Calculated properties

MN15-L run on Mo2InGaO8 (Imm2, No. 44), at 2.5 gigapascals finished: computed electronic band gap = 0.00 eV
HSE06+D3 run on Sb2S3 (P21/m, No. 11) finished: median energy of optical transitions = 3.734 eV
LDA (VWN) run on Hf2CrRh (P4/mmm, No. 123), constrained to the Ti2CrRh lattice finished: density of electronic states g(E) within roughly 0.2 eV on either side of the Fermi level = 0.722 states/eV per atom, average band velocity magnitude at E_F = 3.589 10⁵ m/s
HSE06+D3 run on C18H12P4 (P-1, No. 2), at 2 gigapascals finished: largest C–ligand distance in the first coordination shell = 1.438 angstrom, volume strain ε_V = -15.65 %
DFT-PBEsol run on V5Cu (P4/mmm, No. 123) (remark: without LO-TO splitting) finished: highest optical phonon frequency at Γ = 285 1/cm
DFT-PBEsol run on PrScOS2 (P4/nmm, No. 129) finished: volume = 18.2 Å³ per atom
DFT (LDA) run on wurtzite ZnSe (P63mc), +3% uniaxial strain along [11-20] finished: computed smallest direct gap = 0.910 eV [lab value: unstrained ZnSe (wurtzite, P63mc): band gap 2.8 eV]
DFT-r2SCAN run on TaPt8 (I4/mmm, No. 139) finished: ΔE_f = -0.44 eV atom⁻¹